First-principles data

hexagonal InBN2 (P-6m2, #187) / rev-vdW-DF2 / crystal density: 4.184 g/cm3 / mean nearest-neighbor separation: 1.869 Å / lattice parameter a: 3.238 Å / cell length c: 6.717 Å / average distance from the In site to its 3 nearest neighbors: 1.869 Å